Calculated properties

Task: estimate the a hydrogen-like model (on r2SCAN's band mass) result for a Ga-for-Hf substitution in tetragonal HfMgN2 (I41/amd, No. 141) (remark: a hydrogen-like estimate).
Answer: acceptor ionization energy ΔEA from the valence band edge 0.00 eV and min(ET − EV, EC − ET) for the deepest defect level 0.00 eV

Q: What does r2SCAN, against HSE06's band edges give for Cu at an interstitial site in orthorhombic yttrium tungstate?
A: The acceptor ionization energy ΔEA from the valence band edge is 5.44 eV and the min(ET − EV, EC − ET) for the deepest defect level is 1.37 eV.

Q: What does r2SCAN, against HSE06's band edges give for interstitial P in Ga4TiO8 (C2/m)?
A: The acceptor ionization energy ΔEA from the valence band edge is 3.73 eV.

Task: estimate the r2SCAN+rVV10, against HSE06's band edges result for Sb on Te's site in AgCd2AlTe4 (I-42m).
Answer: acceptor ionization energy ΔEA from the valence band edge 0.69 eV and min(ET − EV, EC − ET) for the deepest defect level 0.69 eV

Q: What does a hydrogen-like model (on r2SCAN+rVV10's band mass) give for N at an interstitial site in hexagonal zinc telluride (P6422, No. 181) (remark: a hydrogen-like estimate)?
A: The acceptor ionization energy ΔEA from the valence band edge is 0.02 eV and the min(ET − EV, EC − ET) for the deepest defect level is 0.02 eV.

Task: estimate the r2SCAN+rVV10, against HSE06's band edges result for a N-for-S substitution in orthorhombic Cd4Se3S (Pmn21, No. 31).
Answer: acceptor ionization energy ΔEA from the valence band edge 0.44 eV, min(ET − EV, EC − ET) for the deepest defect level 0.44 eV, defect PL peak position 1.16 eV and classical capture barrier 2.61 eV

Task: estimate the r2SCAN+rVV10, against HSE06's band edges result for a Sn-for-Te substitution in trigonal GeAs4Te7 (P-3m1, No. 164).
Answer: acceptor ionization energy ΔEA from the valence band edge 0.16 eV and min(ET − EV, EC − ET) for the deepest defect level 0.16 eV

Q: What does r2SCAN+rVV10, against HSE06's band edges give for a Ge-for-Bi substitution in tetragonal BiMgBaF (P4/nmm, No. 129)?
A: The acceptor ionization energy ΔEA from the valence band edge is 0.22 eV and the min(ET − EV, EC − ET) for the deepest defect level is 0.22 eV.

Q: What does r2SCAN+rVV10, against HSE06's band edges give for a N-for-S substitution in realgar (tetraarsenic tetrasulfide)?
A: The acceptor ionization energy ΔEA from the valence band edge is 0.68 eV and the min(ET − EV, EC − ET) for the deepest defect level is 0.68 eV.

Q: What does r2SCAN+rVV10, against HSE06's band edges give for O at an interstitial site in orthorhombic InAsS3 (Cmc21, No. 36)?
A: The acceptor ionization energy ΔEA from the valence band edge is 1.21 eV and the min(ET − EV, EC − ET) for the deepest defect level is 0.28 eV.

Q: What does a hydrogen-like model (on r2SCAN's band mass) give for a Hg-for-Al substitution in chalcopyrite copper aluminum ditelluride (remark: a hydrogen-like estimate)?
A: The acceptor ionization energy ΔEA from the valence band edge is 0.06 eV and the min(ET − EV, EC − ET) for the deepest defect level is 0.06 eV.

Task: estimate the r2SCAN, against HSE06's band edges result for a Tm-for-Pd substitution in monoclinic PdMgSm2O6 (P21/c, No. 14) (remark: 4f levels left out).
Answer: acceptor ionization energy ΔEA from the valence band edge 0.44 eV and min(ET − EV, EC − ET) for the deepest defect level 0.44 eV

Task: estimate the r2SCAN, against HSE06's band edges result for Zn on Al's site in InAlN2 (Pna21).
Answer: acceptor ionization energy ΔEA from the valence band edge 1.12 eV and min(ET − EV, EC − ET) for the deepest defect level 1.12 eV

Task: estimate the r2SCAN, against HSE06's band edges result for a Pb-for-As substitution in rhombohedral AlZnAsSe (R3m, No. 160).
Answer: acceptor ionization energy ΔEA from the valence band edge 1.21 eV and min(ET − EV, EC − ET) for the deepest defect level 1.20 eV

Q: What does a hydrogen-like model (on r2SCAN+rVV10's band mass) give for P at an interstitial site in rhombohedral In4CdSb4Se (R3m, No. 160) (remark: a hydrogen-like estimate)?
A: The acceptor ionization energy ΔEA from the valence band edge is 0.03 eV and the min(ET − EV, EC − ET) for the deepest defect level is 0.03 eV.

Q: What does r2SCAN, against HSE06's band edges give for a Mn-for-Ge substitution in tetragonal ZnBeGe2As4 (I-42m, No. 121)?
A: The acceptor ionization energy ΔEA from the valence band edge is 0.27 eV and the min(ET − EV, EC − ET) for the deepest defect level is 0.19 eV.